First-principles data

compound	space group	case	method	result	experimental value
(001) Ni₃Sn surface	No. 59	ISPIN = 1	r²SCAN	work function φ 4.70 eV	-
(10-12) Re₅Sc₃W surface	No. 193	-	r²SCAN	specific surface energy 2.90 J/m²	-
Ag₄C₃Ti₄	No. 166	-	r²SCAN	magnetic moment per atom 0.00 μ_B/atom	-
Bi₂SiSr₈Te₃	No. 5	-	r2SCAN+rVV10	formation enthalpy -1.37 eV atom⁻¹	-
CoFe₃Sc₂	No. 166	-	r²SCAN	frequency shift per unit pressure of the highest Gamma-point phonon 5.22 cm⁻¹ per GPa; −∂ln ω/∂ln V of the highest-frequency phonon at Γ 2.06; pressure derivative of the highest Raman-active phonon frequency 2.36 cm⁻¹ per GPa; min. mode Gruneisen parameter at Γ (wavenumbers over 50 cm⁻¹) 0.49; bulk modulus from hydrostatic compression 128 GPa; maximum zone-center phonon frequency without the nonanalytic correction 324 cm-1	-
chalcopyrite AlCuS₂	-	-	r²SCAN	volumetric mass density 3.50 g/cm^3; cohesive energy (E_coh) 4.32 eV atom⁻¹	density = 3.45 g/cm³
Mn₃O₁₈Te₃Y₂	No. 155	-	r2SCAN+rVV10	shear modulus G 62 GPa; E-modulus 160 GPa	-
AuBi₁₂O₂₈Ta₃	No. 1	-	HSE06	formation enthalpy -1.46 eV atom⁻¹	-
AgO₈Si₇Sr₂₄	No. 6	-	r2SCAN+rVV10	magnetic moment per atom 0.00 μ_B/atom	-
(010) Br₅Cd₂Li₅Mg₂Te₅Zn surface	No. 25	-	r²SCAN	specific surface energy 0.16 J/m²	-
As₆Bi₁₆GdInTe₁₈	No. 1	-	r2SCAN+rVV10	volumetric mass density 7.54 g/cm^3; energy above the convex hull of competing phases 87 meV atom⁻¹; cohesive energy (E_coh) 2.86 eV atom⁻¹	-
Au₂C₃Ti₂W₂	No. 164	-	r²SCAN	volumetric mass density 13.17 g/cm^3; cohesive energy (E_coh) 6.53 eV atom⁻¹; density of states at the Fermi energy 0.319 per eV per atom	-
ordered Mg₀.₈Zn₀.₂S	No. 10	-	r2SCAN+rVV10	magnetic moment per atom 0.00 μ_B/atom	-
Mn₂Pt₃W₇	No. 123	-	r²SCAN	shear modulus G 110 GPa; E-modulus 290 GPa	-
AlNiSc	No. 63	-	r²SCAN	shear modulus G 68 GPa; E-modulus 172 GPa	-
(101) Ag₃Hg₂Mg₂Na₂S₁₄Tl₅ surface	No. 4	-	r²SCAN	specific surface energy 0.29 J/m²	-